{"compound": "I4/mmm Ca2ZnN2(110) on P-6m2 GaSe(0001)", "method": "r2SCAN+rVV10", "separation work [J/m2]": 0.363, "shortest interfacial contact distance [Å]": 3.18, "potential step due to the interface dipole [eV]": -0.224}
{"compound": "tetragonal CuAlS2(101) on cubic Ba2MgWO6(110)", "method": "r2SCAN+rVV10", "separation work [J/m2]": 0.806, "shortest interfacial contact distance [Å]": 1.77, "potential step due to the interface dipole [eV]": 1.97}